Computed values

| compound | system | method | remark | result |
|---|---|---|---|---|
| gas-phase dissociation NiH(dmamp)⁻ → NiH⁻ + dmamp | dmamp: 1-dimethylamino-2-methyl-2-propoxo | ωB97M-V//ωB97X-D3(BJ) | not checked against measurements; a ground state's spin is unsure | reaction energy for dissociation at 0 K 4.13 eV |
| splitting of surface-bound NH into hydrogen and nitrogen adatoms on the (321) face of molybdenum already carrying 14.4 NH per square nanometer | lateral cell area: 1.11 nm² | RPBE//rev-vdW-DF2 | not checked against measurements; the layer rearranges into a higher form than its reference, and a lower one may exist; the search may have missed a lower arrangement of the layer | energy of reaction with all species adsorbed separately -0.55 eV |